With HSE06, we obtain for ordered Zr₀.₂Ti₀.₈(1 0 1) in I4/m, tetragonal (10.5 Å film) a calculated band gap of 0.00 eV.
Calculations on Zr₂MnRh(1 1 0) in P4/mmm, tetragonal (4.5 Å film) with HSE06 yield a calculated band gap of 0.00 eV.